## Ta8Cr (I4/mmm), (110) surface, 20.6 Å film
MACE-MPA-0 (machine-learned potential) results
γ_surf: 2.30 J/m2

## TaW2Sn (Ama2)
PBEsol results
V/N: 16.9 Å³/atom

## intermetallic Hf3Au5 (P4/mmm), (110) surface, 9.9 Å film
HSE06 results
work function φ: 4.46 eV

## Ru3Te8 (R-3), neutral Ru-on-Te antisite (3-fold site), 33-atom cell, Ru-rich
r2SCAN+SOC results
remark: doubtful: it includes the strain energy of another functional's geometry
E_f: 2.82 eV

## ordered Sn2HgSe0.5STe1.5 (Pm)
mBJ results
photon energy at which the absorption coefficient reaches 10 μm⁻¹: 1.356 eV
589 nm reflectivity: 46.60 %
RI at 589 nm: 3.789
589 nm extinction coefficient: 2.334
RI at 193 nm: 1.354
193 nm extinction coefficient: 1.840

## Hf2Nb2CN3 (P2/m), neutral B in an interstitial position, 32-atom cell
HSE06 results
D(E) averaged from about 0.4 eV below to about 0.4 eV above EF: 0.243 states/eV per atom

## intermetallic Ba8Pt5 (Amm2), neutral Ba vacancy defect (9-fold site), 26-atom cell
r2SCAN+SOC results
D(E) averaged from about 0.4 eV below to about 0.4 eV above EF: 0.599 states/eV per atom

## hafnium titanium tungsten carbide Hf3Ti2W3C4 (P3m1), neutral C self-interstitial, 48-atom cell
r2SCAN results
max. displacement of host atoms: 0.158 Å

## ordered TlBr0.8I0.2 (C2/m), (100) surface, 20.3 Å film
r2SCAN-L results
remark: doubtful: it includes the strain energy of another functional's geometry
γ_surf: 0.19 J/m2

## AuCu3Sn2Bi2 (P3m1), (11-20) surface, 8.6 Å film
EV93 results
D(E) averaged from about 0.2 eV below to about 0.2 eV above EF: 0.443 states/eV per atom

## ordered CdS0.6Se0.4 (Cm), (010) surface, 6.3 Å film
PBEsol results
electron affinity (EA): 4.14 eV

## intermetallic La6Co2Pd (P-31m), (11-20) surface, 13.9 Å film
HSE12s results
calculated band gap: 0.00 eV

## TaSn2SSe5 (P3m1), Ga dopant on a Sn site (next to 6 Se), 1 in 8
rVV10 results
energy of substitution: 0.09 eV

## intermetallic Pt2PdZn4 (I4/mmm)
LDA results
D(E) averaged from about 0.4 eV below to about 0.4 eV above EF: 0.291 states/eV per atom

## CdSiP2 (I-42d), Au dopant on a Cd site, 1 in 10
r2SCAN results
energy of substitution: 1.07 eV

## MgZn3S2Se2 (R3m), neutral Se-on-S antisite (next to 1 Mg and 3 Zn), 32-atom cell, from the pure elements
SevenNet-l3i5+D3(BJ) (machine-learned potential) results
E_f: 0.40 eV